Simulation summary

orthorhombic Y2Al3N5 (yttrium aluminum nitride) (space group Immm, #71) was studied in LDA, where its computed minimum vertical band gap equals 1.210 eV.

Within HSE06@PBE, cubic Cs2LiIrC6N6 (space group Fm-3m, #225) ((001)-plane biaxial strain: +1.2%) is found to have a computed minimum vertical band gap of 7.035 eV.